DFT results

## rutile-type ZrO2, (001) facet, thickness t = 8.1 Å
SevenNet-l3i5 (machine-learned potential) results
surface energy γ: 1.7 J/m^2
experimental value: ZrO2 (phase not stated): mean surface energy = 0.6 J/m²

## tetragonal VSb2 (I4/mcm), (101) facet, thickness t = 10.5 Å
LDA results
remark: doubtful: it includes the strain energy of another functional's geometry
surface energy γ: 0.9 J/m^2